Computed values

Task: estimate the TASK result for an O dangling bond on an O with a single Si neighbor near the interface of amorphous SiO₂ on single-layer MoS₂ (a-SiO₂ side of interface 1, d = 1.1 Å) (remark: one site in one model; one charge is only metastable; includes a wider rearrangement of the stack; the defect moves or rebonds away from this site; the same calculation in HSE06 missed its lab check).
Answer: transition level above valence band of monolayer MoS2 (+1/0) -0.78 eV and transition level above valence band of monolayer MoS2 (+1/-1) -0.66 eV

Q: What does r2SCAN+rVV10 give for V_O near the a-Al₂O₃/1L-MoS₂ interface (layer: amorphous Al₂O₃, distance from interface 1: 3.7 Å, bonded atoms: 3 Al) (remark: one site in one model; one charge is only metastable; includes a wider rearrangement of the stack; the defect moves or rebonds away from this site; not converged with the cell's size; a lower structure may be missing; the same calculation in HSE06 missed its lab check)?
A: The transition level above valence band of monolayer MoS2 (+2/+1) is 3.55 eV and the transition level above valence band of monolayer MoS2 (+2/0) is 2.88 eV.